Computed values

crystal	case	theory	remark	result
otherwise uncovered (2×1) Si(001) with SB steps in the rebonded configuration	reaction SiH2Cl* → SiH2* + Cl* (decomposition of an adsorbed fragment; the group's Cl moves to a surface Si atom that is three or more bonds from its site, and its Si atom bonds to a surface Si atom that is bonded to its site) at two neighbouring rebonded atoms at a step's foot (Si-SiH2Cl and Si-Cl), surface cell area 4.73 nm²	HSE06-D3(BJ)//r²SCAN+rVV10	r2SCAN+rVV10 missed its lab check on barriers; a bare dimer is flat rather than buckled in some state; its electronic state is in doubt; the steps were kept buckled, though a level form with spins is lower in some methods	activation energy E_a 1.09 eV; activation energy of the reverse reaction 1.67 eV
a-InGaZnO₄ (cooling rate 270 K/ps)	Zn atom (neighbours O at 1.95, 2.01, 2.04 and 2.47 Å; H at 1.70 Å; nearest metal Zn at 3.01 Å; 1.7 Å from the defect) at an O vacancy holding one H (charge +1; as H on metal; the missing O was bonded to 2 In and 2 Zn; nearest metals Zn at 1.7 Å, Zn at 2.0 Å, In at 2.1 Å, In at 3.0 Å and In at 3.5 Å)	HSE06 ΔSCF on r²SCAN geometries	not checked against measurements; a learned potential made the glass; without the cell's charged background, about 0.2 eV higher per unit of positive charge	zinc 2p core-level binding energy minus its mean value in the film without defects 0.55 eV
Si₄O₅N₂ on (001) silicon	N atom (bonded to 1 H at 1.03 Å and 3 Si at 1.78 to 1.84 Å; bonded to the added H; 4.0 Å into the amorphous Si4O5N2 from the interface) at interstitial H (charge +1; 4.9 Å into the amorphous Si4O5N2 from the interface) in a stack	HSE06 ΔSCF	atoms' shifts narrowly missed their lab check; one small model of the interface	N 1s chemical shift relative to the same atom in the absence of the defect 3.27 eV
gas-phase SiH₃⁺ formation via e⁻ + Ga(SiH₃)₂ → Ga(SiH₃) + SiH₃⁺ + 2e⁻	-	r²SCAN-D4//ωB97X-D3(BJ)	not checked against measurements	reaction threshold energy from thermochemistry at 0 K 9.90 eV